With PBEsol, we obtain for rhombohedral Sc2InYN4 in R-3m a bulk modulus of 191 GPa.
Calculations on tetragonal WPt5Al4 in P4/mmm with r2SCAN yield a volumetric mass density of 14.49 g/cc, an average nearest-neighbor distance of 2.683 Å, a lattice parameter a of 2.806 Å, a lattice parameter c of 18.44 Å and a ⟨d⟩ from the Pt site to its 8 NNs of 2.705 Å.
With rVV10, we obtain for trigonal H2Sb2ZrO6 in P-3m1 (remark: doubtful: it relaxed to a cell whose proportions differ from the given one's by over 8%) a heat of formation of -1.44 eV per atom.
With r2SCAN, we obtain for monoclinic In3AlGa3SbAs6 in Cm a mean separation ⟨d⟩ between gallium and its 4 closest neighbors of 2.503 Å and a mean separation ⟨d⟩ between aluminum and its 4 closest neighbors of 2.482 Å.
With rVV10, we obtain for trigonal HfPt3S8 in P-3m1 (biaxial ε∥ = -3%, (0001) plane) an average volume per atom of 19.7 Å³/atom.
With LDA, we obtain for tetragonal beryllia in P4_2/mnm (ε_[100] = +3%, uniaxial) (remark: without LO-TO splitting) a highest phonon wavenumber at q = 0 (without LO–TO splitting) of 982 1/cm. In the lab, unstrained BeO (bromellite, P63mc) shows a highest zone-centre phonon of 1097 cm⁻¹ (Raman).
With HSE06, we obtain for Y2NiAuC in P4/mmm a lowest zone-centre optic mode frequency (negative when imaginary) of 49.15 1/cm.
Calculations on rhombohedral NiRhAl2 in R3m with HSE12s+SOC yield a density of states within about 0.2 eV of the Fermi energy of 0.347 states/eV per atom and a mean magnitude of the group velocity on the Fermi surface of 5.674 10⁵ m/s.
With HSE06, we obtain for trigonal BaIrPdO6 in P312 (biaxial ε∥ = -1.6%, (0001) plane) a total magnetic moment per atom of 0.33 μB/atom.
With PBEsol, we obtain for tetragonal SrLuSb in I4/mmm an average volume per atom of 30.8 Å³/atom.
Calculations on Zn3Cd2In2S8 in F222 (-2.4% biaxial strain in the (001) plane) with PBEsol (remark: without LO-TO splitting) yield a highest phonon wavenumber at q = 0 (without LO–TO splitting) of 335 1/cm.
Calculations on monoclinic In2NbVO8 in P2 with WC (remark: doubtful) yield a hole effective mass (harmonic mean over directions) of 2.048 m_e.